DFT results

We ran PET-OMat-S (machine-learned potential) on the (010) face of Ta2O5 (Cmmm) (19.5 Å thick film) and found that its surface energy is 0.62 J/m2.
We ran PET-OMAD-S (machine-learned potential) on the (001) surface of GeSiO4 (P21) (21.1 Å film) and found that its surface energy is 1.55 J/m2.
We ran vdW-DF-cx on the (010) face of ordered GaAs0.5Sb0.5 (Pmc2_1) (21.9 Å thick film) (remark: doubtful: it includes the strain energy of another functional's geometry) and found that its surface energy is 0.57 J/m2.
We ran PBEsol on the (001) face of ordered Hf0.5Ti0.5O2 (P-42_1m) (6.2 Å thick film) and found that its surface energy is 1.00 J/m2.
When the (010) face of SnGeSb2Te5 (Cm) (6.1 Å thick film) is calculated with PBEsol, the surface energy is 0.18 J/m2.
When the (010) face of marcasite-type OsP2 (11.8 Å thick film) is calculated with LDA (remark: doubtful: it includes the strain energy of another functional's geometry), the surface energy is 2.28 J/m2.
When the (110) face of TiRuNiAl (P4mm) (6.4 Å thick film) is calculated with PET-OMat-S (machine-learned potential), the surface energy is 1.92 J/m2.
We ran PET-OMat-S (machine-learned potential) on the (11-20) face of InN (3.5 Å thick film) and found that its surface energy is 1.06 J/m2.
We ran SevenNet-l3i5 (machine-learned potential) on the (100) face of PdNiSi2 (Pmn2_1) (6.8 Å thick film) and found that its surface energy is 1.43 J/m2.
We ran PET-OMat-S+D3(BJ) (machine-learned potential) on the (010) face of ordered In0.5Ga0.5N (Pmc2_1) (11.7 Å thick film) and found that its surface energy is 1.73 J/m2.
When the (110) face of CrCo2 (I4/mmm) (10.4 Å thick film) is calculated with PET-OMat-S (machine-learned potential), the surface energy is 2.77 J/m2.
When the (110) face of D1a WNi4 (4.0 Å thick film) is calculated with PBE (remark: doubtful: it includes the strain energy of another functional's geometry), the surface energy is 2.58 J/m2.
When the (001) face of ZrTi2N3 (Immm) (9.3 Å thick film) is calculated with rev-vdW-DF2 (remark: doubtful: it includes the strain energy of another functional's geometry), the surface energy is 3.12 J/m2.
We ran MACE-MPA-0 (machine-learned potential) on the (010) face of Ta2NbN3 (Imm2) (4.5 Å thick film) and found that its surface energy is 2.31 J/m2.
We ran PET-OMAD-S (machine-learned potential) on the (0001) surface of beta-Sn3N4 (P63/m) (5.2 Å film) and found that its surface energy is 1.70 J/m2.
We ran CHGNet 0.3.0 (machine-learned potential) on the (110) face of chalcopyrite CuInSe2 (I-42d) (6.2 Å thick film) and found that its surface energy is 0.18 J/m2.
We ran PW91 on the (100) surface of PbSi2C3 (Imm2) (6.5 Å film) (remark: doubtful: it includes the strain energy of another functional's geometry) and found that its surface energy is 2.09 J/m2.
When Ag (Fm-3m) is measured, the mean surface energy is 1.086 J/m². When the (0001) face of 2H-Ag (12.0 Å thick film) is calculated with r²SCAN (remark: doubtful: it includes the strain energy of another functional's geometry), the surface energy is 0.93 J/m2.
When the (100) face of NbAs2 (C2/m) (16.4 Å thick film) is calculated with r²SCAN (remark: doubtful: it includes the strain energy of another functional's geometry), the surface energy is 1.55 J/m2.
We ran PBEsol on the (110) surface of NbW6 (C2/m) (4.4 Å film) (remark: doubtful: it includes the strain energy of another functional's geometry) and found that its surface energy is 3.80 J/m2.
When the (11-20) face of ordered ZnS0.5Se0.5 (R3m) (7.8 Å thick film) is calculated with PET-OMat-S (machine-learned potential), the surface energy is 0.32 J/m2.
We ran revTPSS on the (111) face of vacancy-ordered double perovskite Cs2SnCl6 (Fm-3m) (12.4 Å thick film) (remark: doubtful: it includes the strain energy of another functional's geometry) and found that its surface energy is 0.04 J/m2.
We ran PET-MAD-S 1.6 (machine-learned potential) on the (110) face of AlAs (12.2 Å thick film) and found that its surface energy is 0.84 J/m2.
We ran PBEsol on the (11-20) face of ordered Cd0.5Zn0.5S (P3m1) (5.9 Å thick film) and found that its surface energy is 0.42 J/m2.
We ran PET-OMAD-S+D3(BJ) (machine-learned potential) on the (001) surface of B20 CoSi (P213) (11.0 Å film) and found that its surface energy is 3.10 J/m2.
When the (11-20) face of ordered Ge1.5Si1.5C (P3m1) (5.0 Å thick film) is calculated with PBE (remark: doubtful: it includes the strain energy of another functional's geometry), the surface energy is 0.55 J/m2.
When the (0001) face of Sc2O3 (R-3c) (9.4 Å thick film) is calculated with PBEsol, the surface energy is 1.32 J/m2.
Experiment gives CdO (Fm-3m) a mean surface energy of 0.5 J/m² (rough surface enthalpy from heat of dissolution of powder, heat of solution calorimetry). We ran SevenNet-l3i5 (machine-learned potential) on the (001) surface of CdO (Fm-3m) (9.4 Å film) and found that its surface energy is 0.53 J/m2.
When the (001) face of NaCl-type BaSe (13.3 Å thick film) is calculated with SevenNet-0 (machine-learned potential), the surface energy is 0.24 J/m2.
We ran r²SCAN on the (10-10) face of CdZn2Se3 (P6_3mc) (3.5 Å thick film) and found that its surface energy is 0.29 J/m2.
When the (110) face of HfWCo (Fmmm) (4.3 Å thick film) is calculated with MACE-MPA-0 (machine-learned potential), the surface energy is 2.05 J/m2.
We ran PBEsol on the (001) surface of Ru2Pt (Immm) (8.2 Å film) and found that its surface energy is 3.60 J/m2.